Computed values

Compound & Space group & Functional & Shear modulus of elasticity [GPa] & Young's modulus of elasticity [GPa] \\
\hline
Sc4AsSe3 & P-3m1 & r2SCAN & 57 & 140 \\
Ca4Zn2As2Te3 & P-3m1 & r2SCAN+rVV10 & 32 & 80 \\
W18TcS35 & P3m1 & r2SCAN+rVV10 & 42 & 103 \\
Na3CuNb2Sb2O12 & P-1 & r2SCAN & 31 & 81 \\
Ba2CaO2Br2 & I4/mmm & r2SCAN & 28 & 71 \\
ScZr3C3O & Amm2 & r2SCAN & 160 & 384 \\
Y3Hf2N5 & C2/m & r2SCAN & 156 & 376 \\
Ti5CuSb3 & P6_3/mcm & PBEsol & 79 & 199 \\